First-principles data

Q: What does HSE06-D3(BJ)//r²SCAN+rVV10 give for the reaction Hf* + 2 BF3(g) → [2 B in Hf's place, with 2 F adsorbed]* + HfF4(g) at a top Hf atom (originally bonded to 5 O) on clean amorphous HfO2 surface (1.19 nm² supercell) (remark: not checked against measurements; one patch of a glass that a learned potential made)?
A: The calculated reaction energy of the conversion reaction is -2.36 eV.

Task: estimate the rev-vdW-DF2//r²SCAN+rVV10 result for the reaction Al* + ZrCl4(g) → [1 Zr in Al's place, with 1 Cl adsorbed]* + AlCl3(g) at a top Al atom (originally bonded to 3 O) on pristine α-Al2O3(0001) (1.37 nm² supercell) (remark: not checked against measurements).
Answer: calculated reaction energy of the conversion reaction -0.36 eV

Task: estimate the RPBE//r²SCAN+rVV10 result for the reaction In* + BF3(g) → [1 B in In's place]* + InF3(g) at a top In atom (originally bonded to 5 O) on bare bixbyite In2O3(111) (1.78 nm² cell) (remark: not checked against measurements).
Answer: calculated reaction energy of the conversion reaction 3.01 eV

Q: What does rev-vdW-DF2//r²SCAN+rVV10 give for the reaction Mg* + Ga(CH3)3(g) → [1 Ga in Mg's place, with 1 CH3 adsorbed]* + Mg(CH3)2(g) at a top Mg atom (originally bonded to 5 O) on clean MgO(100) (1.41 nm² supercell) (remark: not checked against measurements)?
A: The calculated reaction energy of the conversion reaction is 2.69 eV.

Task: estimate the RPBE//r²SCAN+rVV10 result for the reaction Sn* + WCl6(g) → [1 W in Sn's place, with 2 Cl adsorbed]* + SnCl4(g) at a top Sn atom (originally bonded to 5 O) on bare rutile SnO2(110) (1.29 nm² cell) (remark: not checked against measurements; sensitive to the slab's thickness).
Answer: calculated reaction energy of the conversion reaction -2.47 eV